Calculated properties

Task: estimate the r²SCAN+rVV10 result for F<sub>2</sub> adsorbed on the clean NiAl(110) surface (coverage 1.08 per nm², reacted: split into 2 × F (on Al), 1 F-F bond opened).
Answer: shortest bond from adsorbate F to surface Al 1.86 Å

Task: estimate the r²SCAN+rVV10 result for CF3COOH adsorbed on bare α-Al2O3(0001) (coverage 0.73 per nm², intact) (remark: at best metastable, as a reacted form is lower in r2SCAN+rVV10; a bond of the surface opens).
Answer: shortest bond from adsorbate F to surface Al 1.90 Å, shortest bond from adsorbate O to surface Al 1.77 Å, shortest bond from adsorbate C to surface O 1.53 Å, shortest hydrogen bond (O-H···O, from the adsorbate's H to the acceptor) 1.61 Å, largest change in C-O bond length on adsorption 0.156 Å and largest change in C-F bond length on adsorption 0.151 Å